First-principles data

TiMoSeTe3 in P-6m2
functional: LDA
remark: doubtful: it includes the strain energy of another functional's geometry
enthalpy of formation: -0.53 eV per atom

K2TaNbO6 in P4/mmm
functional: PBEsol
enthalpy of formation: -2.67 eV per atom

TiW2Se4Te2 in P3m1
functional: r2SCAN+rVV10
enthalpy of formation: -0.56 eV per atom

In3Al2As2Sb3 in R3m
functional: PBEsol
enthalpy of formation: -0.14 eV per atom

Pt3TiTeSe7 in Cm
functional: BEEF-vdW
remark: doubtful: it relaxed to a cell whose proportions differ from the given one's by over 8%
enthalpy of formation: -0.48 eV per atom

ScZr2As in Cmcm
functional: WC
remark: doubtful: it includes the strain energy of another functional's geometry
enthalpy of formation: -0.75 eV per atom

In3BN2Sb2 in Pm
functional: MACE-MPA-0 (machine-learned potential)
remark: doubtful: it includes the strain energy of another functional's geometry
enthalpy of formation: 0.03 eV per atom

BaAg2AlTe4 in I-42m
functional: PET-MAD-S 1.6 (machine-learned potential)
enthalpy of formation: -0.77 eV per atom

wurtzite-derived beryllium silicon nitride
functional: r2SCAN
enthalpy of formation: -1.44 eV per atom

CdGa4O7 in C2/c
functional: AM05
remark: doubtful: it includes the strain energy of another functional's geometry
enthalpy of formation: -1.78 eV per atom

MgSn2ZnTe4 in P2/m
functional: HSE06
enthalpy of formation: -0.42 eV per atom

Pd9InPb2 in P-3m1
functional: r2SCAN
enthalpy of formation: -0.36 eV per atom

Eu2HgSeTe2 in I4/mmm
functional: r2SCAN
enthalpy of formation: -1.35 eV per atom

yttrium dicarbide in C2/m
functional: RPA@r2SCAN
remark: doubtful: it includes the strain energy of another functional's geometry
enthalpy of formation: -0.36 eV per atom
measured: YC2 (I4/mmm): formation enthalpy -105 kJ/mol (298 K, solid-state galvanic cell)

oxygen difluoride in Pnma
functional: SevenNet-0 (machine-learned potential)
remark: doubtful: it includes the strain energy of another functional's geometry
enthalpy of formation: 0.17 eV per atom

SrCaSe4 in C2/m
functional: SCAN
remark: doubtful: it includes the strain energy of another functional's geometry
enthalpy of formation: -1.42 eV per atom

VSiC2 in R3m
functional: HSE06
remark: doubtful: it includes the strain energy of another functional's geometry
enthalpy of formation: 0.03 eV per atom

Li2TcF6 in P-3m1
functional: PET-MAD-S 1.6 (machine-learned potential)
enthalpy of formation: -2.51 eV per atom

Cd4HgS4Te in Cm
functional: PBEsol
enthalpy of formation: -0.48 eV per atom

TlPrS2 in R-3m
functional: MACE-MPA-0 (machine-learned potential)
enthalpy of formation: -1.45 eV per atom

In3GaSe3S in Cm
functional: LDA
remark: doubtful: it includes the strain energy of another functional's geometry
enthalpy of formation: -0.54 eV per atom

Zr3Au in P4/mmm
functional: RPA@r2SCAN
enthalpy of formation: -0.31 eV per atom

Cr3Sn in Pm-3n
functional: r2SCAN
enthalpy of formation: 0.49 eV per atom

TaI3Br in C2/m
functional: HSE06+D3(BJ)
enthalpy of formation: -0.94 eV per atom